{"formula": "CH3C(O)O on Ir(111) with 9.7 preadsorbed O atoms per nm²", "case": "slab area 1.03 × 10⁻¹⁴ cm² per cell", "xc": "rev-vdW-DF2", "remark": "the layer rearranges into a higher form than its reference, and a lower one may exist; the search may have missed a lower arrangement of the layer", "closest O(ads)–Ir(surf) contact [angstrom]": 2.10, "d_max(C-H) within the adsorbate [angstrom]": 1.10, "d_C–C of the adsorbed species [angstrom]": 1.50, "carbon–oxygen bond length in the adsorbate [angstrom]": 1.28}